Relaxed structures from a DFT study of CH3CH(CH3)OH adsorbed on Ir(111) precovered with 1.9 (EtCp) per nm²

They can include metastable forms and reference structures, such as a clean host or a free molecule. Learned potentials proposed many of the starting structures, and made any amorphous part.

A slab (C24H35Ir150O), relaxed in rev-vdW-DF2 with the first 100 atoms held:
210
Lattice="13.643 0 0 -6.8215 11.8152 0 0 0 30" pbc="T T F"
Ir 1.364 0.788 6
Ir 4.093 0.788 6
Ir 6.821 0.788 6
Ir 9.55 0.788 6
Ir 12.279 0.788 6
Ir 0 3.151 6
Ir 2.729 3.151 6
Ir 5.457 3.151 6
Ir 8.186 3.151 6
Ir 10.914 3.151 6
Ir -1.364 5.514 6
Ir 1.364 5.514 6
Ir 4.093 5.514 6
Ir 6.822 5.514 6
Ir 9.55 5.514 6
Ir -2.729 7.877 6
Ir 0 7.877 6
Ir 2.729 7.877 6
Ir 5.457 7.877 6
Ir 8.186 7.877 6
Ir -4.093 10.24 6
Ir -1.364 10.24 6
Ir 1.364 10.24 6
Ir 4.093 10.24 6
Ir 6.822 10.24 6
Ir 0 0 8.228
Ir 2.729 0 8.228
Ir 5.457 0 8.228
Ir 8.186 0 8.228
Ir 10.914 0 8.228
Ir -1.364 2.363 8.228
Ir 1.364 2.363 8.228
Ir 4.093 2.363 8.228
Ir 6.822 2.363 8.228
Ir 9.55 2.363 8.228
Ir -2.729 4.726 8.228
Ir 0 4.726 8.228
Ir 2.729 4.726 8.228
Ir 5.457 4.726 8.228
Ir 8.186 4.726 8.228
Ir -4.093 7.089 8.228
Ir -1.364 7.089 8.228
Ir 1.364 7.089 8.228
Ir 4.093 7.089 8.228
Ir 6.821 7.089 8.228
Ir -5.457 9.452 8.228
Ir -2.729 9.452 8.228
Ir 0 9.452 8.228
Ir 2.729 9.452 8.228
Ir 5.457 9.452 8.228
Ir 0 1.575 10.456
Ir 2.729 1.575 10.456
Ir 5.457 1.575 10.456
Ir 8.186 1.575 10.456
Ir 10.914 1.575 10.456
Ir -1.364 3.938 10.456
Ir 1.364 3.938 10.456
Ir 4.093 3.938 10.456
Ir 6.822 3.938 10.456
Ir 9.55 3.938 10.456
Ir -2.729 6.301 10.456
Ir 0 6.301 10.456
Ir 2.729 6.301 10.456
Ir 5.457 6.301 10.456
Ir 8.186 6.301 10.456
Ir -4.093 8.665 10.456
Ir -1.364 8.665 10.456
Ir 1.364 8.665 10.456
Ir 4.093 8.665 10.456
Ir 6.821 8.665 10.456
Ir -5.457 11.027 10.456
Ir -2.729 11.027 10.456
Ir 0 11.027 10.456
Ir 2.729 11.027 10.456
Ir 5.457 11.027 10.456
Ir 1.364 0.788 12.684
Ir 4.093 0.788 12.684
Ir 6.821 0.788 12.684
Ir 9.55 0.788 12.684
Ir 12.279 0.788 12.684
Ir 0 3.151 12.684
Ir 2.729 3.151 12.684
Ir 5.457 3.151 12.684
Ir 8.186 3.151 12.684
Ir 10.914 3.151 12.684
Ir -1.364 5.514 12.684
Ir 1.364 5.514 12.684
Ir 4.093 5.514 12.684
Ir 6.822 5.514 12.684
Ir 9.55 5.514 12.684
Ir -2.729 7.877 12.684
Ir 0 7.877 12.684
Ir 2.729 7.877 12.684
Ir 5.457 7.877 12.684
Ir 8.186 7.877 12.684
Ir -4.093 10.24 12.684
Ir -1.364 10.24 12.684
Ir 1.364 10.24 12.684
Ir 4.093 10.24 12.684
Ir 6.822 10.24 12.684
Ir -0.003 0.015 14.91
Ir 2.724 0.018 14.894
Ir 5.46 0.004 14.887
Ir 8.206 0 14.914
Ir -1.355 2.35 14.915
Ir 1.363 2.36 14.914
Ir 4.081 2.356 14.908
Ir 6.824 2.384 14.91
Ir 9.55 2.377 14.909
Ir 0.007 4.716 14.897
Ir 2.722 4.722 14.907
Ir 5.467 4.712 14.918
Ir 8.188 4.721 14.913
Ir 10.905 4.708 14.91
Ir -1.362 7.088 14.903
Ir 1.372 7.09 14.897
Ir 4.099 7.102 14.915
Ir 6.822 7.078 14.895
Ir 9.547 7.077 14.897
Ir -2.723 9.447 14.904
Ir 0.005 9.444 14.912
Ir 5.438 9.441 14.911
Ir 2.732 9.453 14.906
Ir 8.18 9.453 14.886
Ir 4.083 11.807 14.906
Ir -5.456 10.984 17.04
Ir 5.469 11.035 17.049
Ir -0.03 11.055 17.049
Ir 5.449 1.555 17.062
Ir 8.185 1.557 17.05
Ir 10.915 1.575 17.065
Ir 4.105 3.944 17.056
Ir -1.376 3.952 17.054
Ir -2.701 6.315 17.056
Ir 0 6.299 17.064
Ir 2.732 6.279 17.058
Ir 5.447 6.305 17.056
Ir 8.192 6.333 17.142
Ir -4.105 8.675 17.073
Ir -1.375 8.681 17.112
Ir 1.349 8.653 17.122
Ir 6.844 8.662 17.058
Ir -2.717 11.029 17.059
Ir 1.365 3.977 17.18
Ir -0.025 1.576 17.28
Ir 2.751 1.568 17.271
Ir 6.796 3.926 17.306
Ir 9.572 3.935 17.286
Ir 4.115 8.641 17.297
Ir 2.726 11.046 17.28
C 1.381 3.381 19.237
C 8.199 5.768 19.192
C 1.8 8.938 19.18
C 0.615 1.088 19.312
C 2.103 1.072 19.302
C 2.555 2.437 19.253
C 0.188 2.462 19.276
C 8.931 3.487 19.324
C 7.013 4.861 19.284
C 9.381 4.852 19.275
H -1.786 7.487 19.304
C 3.162 8.342 19.276
C 2.025 10.415 19.268
C 3.438 10.682 19.323
C 7.432 3.482 19.363
C 4.169 9.372 19.361
H 0.21 6.033 19.512
O -1.429 8.382 19.525
H 2.671 0.247 19.735
H -0.767 2.799 19.685
H 3.506 2.77 19.675
H 6.062 5.213 19.692
H 10.341 5.186 19.673
H 3.317 7.334 19.671
H -3.295 9.289 19.689
H 1.262 11.082 19.674
H 0.038 0.276 19.757
H 7.034 1.426 19.834
H 9.503 2.671 19.77
H 8.203 6.664 19.828
H 0.994 8.506 19.785
H 6.2 9.922 19.815
H 3.87 11.579 19.772
H -1.499 10.987 19.864
H 5.63 2.482 19.951
H 5.847 8.207 19.989
H 2.41 5.024 20.14
C 6.709 2.428 20.167
C 5.433 9.213 20.172
C 1.476 4.459 20.316
C -2.415 9.087 20.335
C 0.309 5.429 20.436
H -0.65 4.909 20.591
C -1.773 10.396 20.753
H -3.268 7.262 21.148
H 1.608 3.935 21.286
H 0.461 6.122 21.278
H -0.866 10.206 21.35
H -2.474 10.986 21.363
C -2.823 8.205 21.503
C 6.958 2.593 21.672
C 5.173 9.418 21.671
H 8.03 2.518 21.911
H 4.788 10.429 21.878
H 6.603 3.573 22.026
H 4.432 8.695 22.045
H -1.954 7.966 22.136
H -3.575 8.718 22.121
H 6.431 1.812 22.241
H 6.1 9.286 22.248

A slab (C24H35Ir150O), relaxed in rev-vdW-DF2 with the first 100 atoms held:
210
Lattice="13.643 0 0 -6.8215 11.8152 0 0 0 30" pbc="T T F"
Ir 1.364 0.788 6
Ir 4.093 0.788 6
Ir 6.821 0.788 6
Ir 9.55 0.788 6
Ir 12.279 0.788 6
Ir 0 3.151 6
Ir 2.729 3.151 6
Ir 5.457 3.151 6
Ir 8.186 3.151 6
Ir 10.914 3.151 6
Ir -1.364 5.514 6
Ir 1.364 5.514 6
Ir 4.093 5.514 6
Ir 6.822 5.514 6
Ir 9.55 5.514 6
Ir -2.729 7.877 6
Ir 0 7.877 6
Ir 2.729 7.877 6
Ir 5.457 7.877 6
Ir 8.186 7.877 6
Ir -4.093 10.24 6
Ir -1.364 10.24 6
Ir 1.364 10.24 6
Ir 4.093 10.24 6
Ir 6.822 10.24 6
Ir 0 0 8.228
Ir 2.729 0 8.228
Ir 5.457 0 8.228
Ir 8.186 0 8.228
Ir 10.914 0 8.228
Ir -1.364 2.363 8.228
Ir 1.364 2.363 8.228
Ir 4.093 2.363 8.228
Ir 6.822 2.363 8.228
Ir 9.55 2.363 8.228
Ir -2.729 4.726 8.228
Ir 0 4.726 8.228
Ir 2.729 4.726 8.228
Ir 5.457 4.726 8.228
Ir 8.186 4.726 8.228
Ir -4.093 7.089 8.228
Ir -1.364 7.089 8.228
Ir 1.364 7.089 8.228
Ir 4.093 7.089 8.228
Ir 6.821 7.089 8.228
Ir -5.457 9.452 8.228
Ir -2.729 9.452 8.228
Ir 0 9.452 8.228
Ir 2.729 9.452 8.228
Ir 5.457 9.452 8.228
Ir 0 1.575 10.456
Ir 2.729 1.575 10.456
Ir 5.457 1.575 10.456
Ir 8.186 1.575 10.456
Ir 10.914 1.575 10.456
Ir -1.364 3.938 10.456
Ir 1.364 3.938 10.456
Ir 4.093 3.938 10.456
Ir 6.822 3.938 10.456
Ir 9.55 3.938 10.456
Ir -2.729 6.301 10.456
Ir 0 6.301 10.456
Ir 2.729 6.301 10.456
Ir 5.457 6.301 10.456
Ir 8.186 6.301 10.456
Ir -4.093 8.665 10.456
Ir -1.364 8.665 10.456
Ir 1.364 8.665 10.456
Ir 4.093 8.665 10.456
Ir 6.821 8.665 10.456
Ir -5.457 11.027 10.456
Ir -2.729 11.027 10.456
Ir 0 11.027 10.456
Ir 2.729 11.027 10.456
Ir 5.457 11.027 10.456
Ir 1.364 0.788 12.684
Ir 4.093 0.788 12.684
Ir 6.821 0.788 12.684
Ir 9.55 0.788 12.684
Ir 12.279 0.788 12.684
Ir 0 3.151 12.684
Ir 2.729 3.151 12.684
Ir 5.457 3.151 12.684
Ir 8.186 3.151 12.684
Ir 10.914 3.151 12.684
Ir -1.364 5.514 12.684
Ir 1.364 5.514 12.684
Ir 4.093 5.514 12.684
Ir 6.822 5.514 12.684
Ir 9.55 5.514 12.684
Ir -2.729 7.877 12.684
Ir 0 7.877 12.684
Ir 2.729 7.877 12.684
Ir 5.457 7.877 12.684
Ir 8.186 7.877 12.684
Ir -4.093 10.24 12.684
Ir -1.364 10.24 12.684
Ir 1.364 10.24 12.684
Ir 4.093 10.24 12.684
Ir 6.822 10.24 12.684
Ir 2.729 0.001 14.886
Ir 8.185 0.001 14.912
Ir 13.637 0.005 14.903
Ir -1.363 2.377 14.931
Ir 1.358 2.366 14.895
Ir 4.1 2.369 14.89
Ir 6.844 2.353 14.909
Ir 9.541 2.366 14.928
Ir -2.726 4.725 14.909
Ir -0.015 4.719 14.906
Ir 5.46 4.744 14.912
Ir 8.193 4.722 14.898
Ir 2.731 4.75 14.901
Ir -4.074 7.081 14.917
Ir -1.375 7.077 14.907
Ir 1.373 7.08 14.92
Ir 4.092 7.086 14.912
Ir 6.809 7.073 14.92
Ir -2.72 9.447 14.882
Ir 5.449 9.442 14.893
Ir 8.181 9.445 14.89
Ir 0.004 9.465 14.912
Ir 2.731 9.455 14.914
Ir -1.339 11.802 14.906
Ir 4.08 11.813 14.9
Ir 5.422 1.593 17.04
Ir 10.941 1.55 17.041
Ir 4.084 3.896 17.048
Ir 0.012 6.305 17.048
Ir 1.327 8.648 17.039
Ir 0.004 1.559 17.106
Ir 2.742 1.568 17.073
Ir 1.373 3.919 17.062
Ir 6.83 3.942 17.057
Ir 9.532 3.951 17.137
Ir 8.174 6.314 17.056
Ir -4.095 8.692 17.072
Ir -1.392 8.683 17.066
Ir 4.107 8.678 17.132
Ir 6.853 8.689 17.057
Ir -5.448 11.021 17.079
Ir -2.757 11.023 17.061
Ir 2.745 11.021 17.138
Ir 5.463 11.02 17.066
Ir 8.171 1.587 17.282
Ir -1.345 3.937 17.276
Ir -2.737 6.345 17.305
Ir 2.707 6.291 17.278
Ir 5.489 6.288 17.3
Ir -0.041 11.005 17.303
C 10.027 4.216 19.189
C 4.093 8.124 19.184
C 2.245 11.283 19.185
C 8.869 0.948 19.267
C 7.464 1.246 19.32
H 1.227 2.024 19.288
C 11.414 3.652 19.267
C -1.278 4.729 19.319
C 10.215 5.696 19.285
C 3.359 5.845 19.316
C 2.909 7.21 19.267
C 5.278 7.218 19.28
C 0.866 10.712 19.278
C 4.858 5.84 19.358
C -2.026 6.026 19.364
C -0.116 11.768 19.361
H -5.792 11.504 19.544
O 0.347 1.657 19.552
H 9.644 1.594 19.679
H 11.631 2.66 19.666
H 9.433 6.343 19.691
H 1.955 7.545 19.677
H 6.229 7.573 19.684
H 0.688 9.717 19.695
H 4.729 0.635 19.849
H 7.048 2.149 19.773
H 5.255 3.785 19.825
H 9.257 3.773 19.835
H -0.285 4.633 19.763
H 2.788 5.029 19.763
H -0.472 7.436 19.812
H 4.095 9.014 19.826
H 3.016 10.848 19.834
H 5.402 11.558 19.791
H 6.667 4.848 19.933
H -1.882 10.702 19.95
H -2.11 8.081 19.959
C 5.588 4.785 20.156
C -1.491 7.191 20.162
C -1.388 11.663 20.169
C 0.573 0.407 20.264
C 6.036 11.705 20.684
H 2.497 1.034 21.039
H 6.14 10.736 21.195
C 1.536 0.647 21.414
H 12.359 0.598 21.366
C 5.345 4.95 21.663
C -1.475 6.885 21.666
C -1.102 11.783 21.673
H 6.192 0.933 21.916
H 4.274 4.873 21.906
H -0.84 6.015 21.892
H -5.085 11.518 21.943
H 5.7 5.931 22.016
H -2.489 6.665 22.034
H -0.423 10.984 22.012
H 1.118 1.371 22.131
H 5.876 4.171 22.23
H -1.086 7.744 22.233
H -2.033 11.708 22.253

A slab (C24H35Ir150O), relaxed in rev-vdW-DF2 with the first 100 atoms held:
210
Lattice="13.643 0 0 -6.8215 11.8152 0 0 0 30" pbc="T T F"
Ir 1.364 0.788 6
Ir 4.093 0.788 6
Ir 6.821 0.788 6
Ir 9.55 0.788 6
Ir 12.279 0.788 6
Ir 0 3.151 6
Ir 2.729 3.151 6
Ir 5.457 3.151 6
Ir 8.186 3.151 6
Ir 10.914 3.151 6
Ir -1.364 5.514 6
Ir 1.364 5.514 6
Ir 4.093 5.514 6
Ir 6.822 5.514 6
Ir 9.55 5.514 6
Ir -2.729 7.877 6
Ir 0 7.877 6
Ir 2.729 7.877 6
Ir 5.457 7.877 6
Ir 8.186 7.877 6
Ir -4.093 10.24 6
Ir -1.364 10.24 6
Ir 1.364 10.24 6
Ir 4.093 10.24 6
Ir 6.822 10.24 6
Ir 0 0 8.228
Ir 2.729 0 8.228
Ir 5.457 0 8.228
Ir 8.186 0 8.228
Ir 10.914 0 8.228
Ir -1.364 2.363 8.228
Ir 1.364 2.363 8.228
Ir 4.093 2.363 8.228
Ir 6.822 2.363 8.228
Ir 9.55 2.363 8.228
Ir -2.729 4.726 8.228
Ir 0 4.726 8.228
Ir 2.729 4.726 8.228
Ir 5.457 4.726 8.228
Ir 8.186 4.726 8.228
Ir -4.093 7.089 8.228
Ir -1.364 7.089 8.228
Ir 1.364 7.089 8.228
Ir 4.093 7.089 8.228
Ir 6.821 7.089 8.228
Ir -5.457 9.452 8.228
Ir -2.729 9.452 8.228
Ir 0 9.452 8.228
Ir 2.729 9.452 8.228
Ir 5.457 9.452 8.228
Ir 0 1.575 10.456
Ir 2.729 1.575 10.456
Ir 5.457 1.575 10.456
Ir 8.186 1.575 10.456
Ir 10.914 1.575 10.456
Ir -1.364 3.938 10.456
Ir 1.364 3.938 10.456
Ir 4.093 3.938 10.456
Ir 6.822 3.938 10.456
Ir 9.55 3.938 10.456
Ir -2.729 6.301 10.456
Ir 0 6.301 10.456
Ir 2.729 6.301 10.456
Ir 5.457 6.301 10.456
Ir 8.186 6.301 10.456
Ir -4.093 8.665 10.456
Ir -1.364 8.665 10.456
Ir 1.364 8.665 10.456
Ir 4.093 8.665 10.456
Ir 6.821 8.665 10.456
Ir -5.457 11.027 10.456
Ir -2.729 11.027 10.456
Ir 0 11.027 10.456
Ir 2.729 11.027 10.456
Ir 5.457 11.027 10.456
Ir 1.364 0.788 12.684
Ir 4.093 0.788 12.684
Ir 6.821 0.788 12.684
Ir 9.55 0.788 12.684
Ir 12.279 0.788 12.684
Ir 0 3.151 12.684
Ir 2.729 3.151 12.684
Ir 5.457 3.151 12.684
Ir 8.186 3.151 12.684
Ir 10.914 3.151 12.684
Ir -1.364 5.514 12.684
Ir 1.364 5.514 12.684
Ir 4.093 5.514 12.684
Ir 6.822 5.514 12.684
Ir 9.55 5.514 12.684
Ir -2.729 7.877 12.684
Ir 0 7.877 12.684
Ir 2.729 7.877 12.684
Ir 5.457 7.877 12.684
Ir 8.186 7.877 12.684
Ir -4.093 10.24 12.684
Ir -1.364 10.24 12.684
Ir 1.364 10.24 12.684
Ir 4.093 10.24 12.684
Ir 6.822 10.24 12.684
Ir 0.004 0.001 14.9
Ir 2.732 0.004 14.913
Ir 8.189 0.009 14.905
Ir 10.918 0.021 14.921
Ir 1.38 2.36 14.912
Ir 4.083 2.357 14.912
Ir 6.825 2.359 14.906
Ir 9.555 2.363 14.916
Ir 12.266 2.354 14.911
Ir 0 4.723 14.894
Ir 2.738 4.736 14.895
Ir 5.458 4.737 14.904
Ir 8.196 4.723 14.9
Ir 10.901 4.712 14.9
Ir -1.364 7.09 14.893
Ir 1.381 7.078 14.91
Ir 4.097 7.085 14.915
Ir 6.803 7.075 14.917
Ir 9.549 7.088 14.889
Ir 2.737 9.448 14.903
Ir 5.453 9.448 14.903
Ir -5.455 9.463 14.901
Ir -2.726 9.477 14.914
Ir 0.003 9.456 14.891
Ir -1.377 11.81 14.901
Ir 5.48 1.586 17.048
Ir 4.098 3.929 17.044
Ir 6.81 3.946 17.045
Ir -0.015 1.583 17.052
Ir -1.335 3.961 17.051
Ir 1.344 3.951 17.06
Ir -2.725 6.323 17.072
Ir -0.021 6.296 17.08
Ir 8.206 6.312 17.065
Ir -4.087 8.632 17.051
Ir -1.35 8.656 17.073
Ir 1.334 8.68 17.054
Ir 6.843 8.679 17.056
Ir 0.005 11.009 17.072
Ir 2.72 11.002 17.059
Ir 5.468 11.026 17.07
Ir 8.169 1.55 17.161
Ir 9.539 3.967 17.245
Ir 4.103 8.687 17.156
Ir -5.469 11.011 17.151
Ir 2.72 1.603 17.255
Ir 10.932 1.551 17.322
Ir 2.697 6.302 17.256
Ir 5.489 6.308 17.302
Ir -2.715 10.995 17.323
C 8.694 1.87 19.2
C 4.105 8.068 19.198
C -4.974 11.334 19.195
C 4.177 0.041 19.339
C 2.016 1.002 19.259
C 3.417 1.321 19.305
C 11.01 2.461 19.329
C 8.827 3.358 19.25
C 10.217 3.719 19.292
C 3.3 5.809 19.304
C 4.788 5.779 19.318
C 5.282 7.135 19.323
C 2.897 7.189 19.259
C 10.1 1.341 19.353
C -3.587 10.764 19.351
H 0.225 4.049 19.49
H 5.459 11.236 19.53
H 8.024 3.994 19.627
H 1.946 7.558 19.645
H -3.966 8.665 19.61
H -1.433 8.844 19.559
H 1.243 1.663 19.657
H 3.821 2.237 19.741
H 10.597 4.652 19.712
H 2.699 5.005 19.734
H 6.86 8.541 19.701
H 2.956 11.063 19.707
H 7.931 1.418 19.849
H 12.012 2.44 19.762
H 5.334 4.941 19.758
H 4.106 8.953 19.846
H -5.75 10.898 19.841
H -1.649 11.8 19.783
H 7.336 6.853 19.887
C 6.513 7.56 20.085
C -3.435 9.484 20.14
C 10.314 0.095 20.181
H -0.064 6.342 20.323
O 0.415 3.679 20.386
C -2.019 9.046 20.477
C 4.939 11.53 20.465
H 12.325 0.549 20.909
H 9.791 0.278 21.142
H -2.037 8.117 21.066
H -4.002 9.642 21.081
H -1.478 9.81 21.057
H -1.361 4.389 21.211
H 4.99 10.68 21.162
C 0.146 5.922 21.321
C -0.267 4.457 21.383
H 1.223 6.023 21.527
C 6.239 7.651 21.593
H 5.425 8.358 21.813
H 5.95 6.67 21.999
H -0.407 6.515 22.065
H 7.137 7.992 22.129
H -0.254 2.756 22.724
C 0.056 3.811 22.72
H 1.14 3.854 22.906
H -0.461 4.332 23.539

A slab (C24H35Ir150O), relaxed in rev-vdW-DF2 with the first 100 atoms held:
210
Lattice="13.643 0 0 -6.8215 11.8152 0 0 0 30" pbc="T T F"
Ir 1.364 0.788 6
Ir 4.093 0.788 6
Ir 6.821 0.788 6
Ir 9.55 0.788 6
Ir 12.279 0.788 6
Ir 0 3.151 6
Ir 2.729 3.151 6
Ir 5.457 3.151 6
Ir 8.186 3.151 6
Ir 10.914 3.151 6
Ir -1.364 5.514 6
Ir 1.364 5.514 6
Ir 4.093 5.514 6
Ir 6.822 5.514 6
Ir 9.55 5.514 6
Ir -2.729 7.877 6
Ir 0 7.877 6
Ir 2.729 7.877 6
Ir 5.457 7.877 6
Ir 8.186 7.877 6
Ir -4.093 10.24 6
Ir -1.364 10.24 6
Ir 1.364 10.24 6
Ir 4.093 10.24 6
Ir 6.822 10.24 6
Ir 0 0 8.228
Ir 2.729 0 8.228
Ir 5.457 0 8.228
Ir 8.186 0 8.228
Ir 10.914 0 8.228
Ir -1.364 2.363 8.228
Ir 1.364 2.363 8.228
Ir 4.093 2.363 8.228
Ir 6.822 2.363 8.228
Ir 9.55 2.363 8.228
Ir -2.729 4.726 8.228
Ir 0 4.726 8.228
Ir 2.729 4.726 8.228
Ir 5.457 4.726 8.228
Ir 8.186 4.726 8.228
Ir -4.093 7.089 8.228
Ir -1.364 7.089 8.228
Ir 1.364 7.089 8.228
Ir 4.093 7.089 8.228
Ir 6.821 7.089 8.228
Ir -5.457 9.452 8.228
Ir -2.729 9.452 8.228
Ir 0 9.452 8.228
Ir 2.729 9.452 8.228
Ir 5.457 9.452 8.228
Ir 0 1.575 10.456
Ir 2.729 1.575 10.456
Ir 5.457 1.575 10.456
Ir 8.186 1.575 10.456
Ir 10.914 1.575 10.456
Ir -1.364 3.938 10.456
Ir 1.364 3.938 10.456
Ir 4.093 3.938 10.456
Ir 6.822 3.938 10.456
Ir 9.55 3.938 10.456
Ir -2.729 6.301 10.456
Ir 0 6.301 10.456
Ir 2.729 6.301 10.456
Ir 5.457 6.301 10.456
Ir 8.186 6.301 10.456
Ir -4.093 8.665 10.456
Ir -1.364 8.665 10.456
Ir 1.364 8.665 10.456
Ir 4.093 8.665 10.456
Ir 6.821 8.665 10.456
Ir -5.457 11.027 10.456
Ir -2.729 11.027 10.456
Ir 0 11.027 10.456
Ir 2.729 11.027 10.456
Ir 5.457 11.027 10.456
Ir 1.364 0.788 12.684
Ir 4.093 0.788 12.684
Ir 6.821 0.788 12.684
Ir 9.55 0.788 12.684
Ir 12.279 0.788 12.684
Ir 0 3.151 12.684
Ir 2.729 3.151 12.684
Ir 5.457 3.151 12.684
Ir 8.186 3.151 12.684
Ir 10.914 3.151 12.684
Ir -1.364 5.514 12.684
Ir 1.364 5.514 12.684
Ir 4.093 5.514 12.684
Ir 6.822 5.514 12.684
Ir 9.55 5.514 12.684
Ir -2.729 7.877 12.684
Ir 0 7.877 12.684
Ir 2.729 7.877 12.684
Ir 5.457 7.877 12.684
Ir 8.186 7.877 12.684
Ir -4.093 10.24 12.684
Ir -1.364 10.24 12.684
Ir 1.364 10.24 12.684
Ir 4.093 10.24 12.684
Ir 6.822 10.24 12.684
Ir -0.008 0.016 14.919
Ir 2.724 0.011 14.891
Ir 5.46 0.004 14.887
Ir 8.204 0.001 14.916
Ir -1.352 2.356 14.91
Ir 1.36 2.365 14.91
Ir 4.087 2.367 14.895
Ir 6.822 2.385 14.909
Ir 9.551 2.376 14.907
Ir 0.018 4.713 14.907
Ir 2.713 4.726 14.919
Ir 5.466 4.713 14.92
Ir 8.188 4.723 14.911
Ir 10.904 4.708 14.914
Ir -1.362 7.088 14.901
Ir 1.373 7.09 14.897
Ir 4.1 7.103 14.917
Ir 6.822 7.08 14.897
Ir 9.546 7.081 14.897
Ir -2.723 9.447 14.903
Ir 0.006 9.444 14.911
Ir 5.439 9.442 14.911
Ir 2.732 9.454 14.906
Ir 8.18 9.453 14.885
Ir 4.083 11.806 14.908
Ir 8.185 1.558 17.049
Ir -1.38 3.949 17.049
Ir -5.454 10.987 17.049
Ir -0.034 11.057 17.048
Ir 2.752 1.556 17.138
Ir 5.44 1.56 17.06
Ir 10.914 1.576 17.061
Ir 4.103 3.943 17.057
Ir -2.7 6.315 17.054
Ir -0.003 6.311 17.059
Ir 2.728 6.29 17.063
Ir 5.447 6.31 17.057
Ir 8.195 6.333 17.141
Ir -4.104 8.677 17.076
Ir -1.375 8.679 17.11
Ir 1.347 8.652 17.125
Ir 6.842 8.661 17.059
Ir -2.726 11.034 17.065
Ir 5.471 11.034 17.054
Ir -0.014 1.56 17.285
Ir 6.787 3.93 17.297
Ir 9.569 3.932 17.287
Ir 1.364 3.967 17.305
Ir 4.115 8.647 17.303
Ir 2.722 11.049 17.278
C 2.268 1.826 19.187
C 8.206 5.765 19.191
C 1.802 8.936 19.183
C 0.883 1.264 19.273
C -0.069 2.34 19.327
C 2.083 3.306 19.28
C 8.895 3.471 19.321
C 9.371 4.827 19.276
C 7.005 4.88 19.276
H -1.618 7.432 19.299
C 3.173 8.355 19.282
C 2.009 10.415 19.267
C 3.417 10.7 19.323
C 7.395 3.493 19.358
C 0.681 3.639 19.365
C 4.165 9.399 19.365
O -1.408 8.366 19.545
H -3.411 8.926 19.645
H 0.7 0.264 19.671
H 2.869 3.951 19.683
H 10.332 5.143 19.686
H 6.057 5.249 19.676
H 3.338 7.351 19.682
H 1.234 11.074 19.665
H 3.042 1.368 19.817
H 6.904 1.45 19.813
H -1.061 2.256 19.778
H 9.452 2.643 19.766
H 8.223 6.659 19.829
H 1 8.5 19.791
H 6.165 10.029 19.837
H -1.954 10.922 19.79
H 3.841 11.6 19.773
H -0.881 5.024 19.853
H 5.556 2.578 19.96
H 0.748 5.699 19.958
H 5.895 8.293 19.968
C 6.635 2.463 20.16
C 0.151 4.797 20.177
C 5.434 9.273 20.173
C -2.522 8.905 20.314
C -2.145 10.321 20.696
H -3.048 6.98 21.179
H -1.237 10.325 21.322
H -2.965 10.792 21.259
C -2.793 8.001 21.506
C 6.915 2.6 21.664
C 0.177 4.493 21.682
C 5.16 9.431 21.676
H 7.984 2.462 21.887
H -0.434 3.609 21.923
H 4.723 10.415 21.903
H 6.622 3.595 22.032
H 1.203 4.296 22.027
H 4.458 8.662 22.032
H -3.642 8.387 22.089
H 6.353 1.845 22.233
H -1.911 7.948 22.164
H -0.219 5.344 22.256
H 6.092 9.335 22.253
